DFT results

Sn2Pd2Nd (I4/mmm, no. 139), uniaxial strain ε = -3% along [100] / PBEsol+SOC / net spin moment: 0.7 μB/atom
C2H9N4O4As (Cc) / DD-r2SCANH / calculated band gap: 8.7 eV
CoIr2Mn4 (R-3m, no. 166), lattice parameters set to Ti4Ir2Co values / PBEsol+DMFT / calculated band gap: 0.0 eV
Ta2PdO6 (P-421m, no. 113) / DFT-PBEsol / E_form: -2.2 eV atom⁻¹
sodium dimolybdate (P-1, no. 2) / DFT-PBEsol (remark: doubtful) / c: 7.863 Å
Cu4As6N12O (I-43m, no. 217), external pressure of 9 GPa / hybrid DFT (HSE06) / largest on-site spin moment: 0.550 μ_B
Sn3MnO8 (R-3m, no. 166) / hybrid DFT (HSE06) / calculated band gap: 2.6 eV
PdRuAs (F-43m, no. 216) / PET-OMat-S (machine-learned potential) / compression modulus: 173 GPa
ZnPb2Ge2O7 (P-421m, no. 113) / WC / calculated smallest direct gap: 2.300 eV
Al3Pd2U (P6/mmm, no. 191) / PBEsol+D3(BJ)-ATM (remark: not the ground state) / mean atomic volume: 17 A^3/atom
Ni5Ge2Si3 (P2/m, no. 10) / DFT-PBEsol / mean atomic volume: 12 A^3/atom
Ga3AlS4Br4 (Cm, no. 8), lattice parameters set to AlGa3S4I4 values / r2SCAN+D3(BJ) / calculated smallest direct gap: 2.868 eV
Ti2LaBaO6 (P4/mmm, no. 123) / SevenNet-l3i5 (machine-learned potential) / lowest Γ-point phonon frequency excluding acoustic modes (imaginary reported as negative): 43.87 cm⁻¹
Rb2NaNF6 (Fm-3m) / PET-MAD-S 1.6 (machine-learned potential) / E_form: -1.7 eV atom⁻¹
WIn6O12 (R-3, no. 148), (10-10) plane strained biaxially by +1.6% / MS1 / calculated smallest direct gap: 2.493 eV
nitrogen (P-1, no. 2), external pressure of 1 GPa / rev-vdW-DF2 / harmonic mean of the directional hole effective masses: 4.260 m0
ZnSc2SnN4 (Pm), on the lattice of ZnGa2SnN4 / DFT-PBEsol / effective mass of electrons: 0.24 m0
Sc3Ni2Cu (P-3m1), -1.6% biaxial strain in the (0001) plane / PET-OMAD-S (machine-learned potential) / mean atomic volume: 15 A^3/atom
Cr2S3Se (P3m1, no. 156), (0001) plane strained biaxially by +1%, remaining dimensions unchanged / optB88-vdW / strain energy per atom: 2.641 meV per atom / avg. in-plane stress (+ = tension): 2.388 GPa
MoTiS2Te2 (P-6m2, no. 187), (0001) plane strained biaxially by +1.5% / DFT (LDA) (remark: doubtful: the smearing may have much effect on the result) / N(E) within ~0.2 eV of EF: 0.638 states/eV per atom / largest on-site spin moment: 0.000 μ_B
C20H10N4O2 (P-1, no. 2), external pressure of 2 GPa / r2SCAN+D3(BJ) / maximum distance from H to its first-shell neighbors: 1.084 Å / (V − V0)/V0: -8.807 %
C18H16N4O2 (P-1, no. 2), external pressure of 6 GPa / GLLB-SC / effective mass of electrons: 4.02 m0
PbGeSi (P-3m1), +2.4% biaxial strain in the (0001) plane / hybrid DFT (HSE06) (remark: doubtful) / strain energy per atom: 3.612 meV per atom
Mo2S2SeTe, 2D sheet, in-plane εxx = εyy = +1.6% / DFT-PBEsol / calculated band gap: 1.3 eV